Computed values

According to r2SCAN meta-GGA, BaSn$_{5}$ (P6/mmm, #191) has a 450 nm reflectance of 73 %, a 550 nm reflectance of 71 %, a 633 nm reflectance of 71 % and a 650 nm reflectance of 71 %.
According to r2SCAN meta-GGA, LaMnGa$_{6}$ (P4/mmm, #123) has a 450 nm reflectance of 59 %, a 550 nm reflectance of 58 %, a 633 nm reflectance of 60 % and a 650 nm reflectance of 60 %.
At the r2SCAN meta-GGA level, Au$_{3}$AlSn$_{2}$ (Pm, #6) shows a 450 nm reflectance of 75 %, a 550 nm reflectance of 78 %, a 633 nm reflectance of 78 % and a 650 nm reflectance of 78 %.
At the r2SCAN meta-GGA level, Ti$_{3}$NiIr$_{2}$ZnAl$_{2}$ (Amm2, #38) shows a 450 nm reflectance of 54 %, a 550 nm reflectance of 55 %, a 633 nm reflectance of 56 % and a 650 nm reflectance of 57 %.